{"compound": "monoclinic HfO2", "space_group": "P21/c", "system": "Ca on Hf's site next to N on O's site, charge +2, at a 3-fold site of O, C1 symmetry", "method": "r²SCAN", "⟨d(N–O)⟩ over 2 O neighbors of the defect N [Å]": 1.368, "net spin magnetic moment [μB]": 1}